First-principles data

PBEsol gives a neutral phosphorus monovacancy (V$_{P}$) (next to 3 Ga and 1 In) in In$_2$GaP$_2$As in No. 156 (relative to the pure elements, supercell of 24 atoms) a formation energy of 2.35 eV.
PBEsol predicts that the (010) surface of Rh2Sn in Pnma (4.2 Å film) has a N(E) within ~0.2 eV of E$_F$ of 1.071 states/eV per atom.